Formula	Symmetry	Theory	Volume [Å³/atom]
Cd3HgZn6S10 (cadmium mercury zinc sulfide)	Pm, no. 6	Stillinger-Weber (force field)	21.7
TiVO4 (titanium vanadium oxide)	I4_1md, no. 109	PET-OMat-S (machine-learned potential)	10.5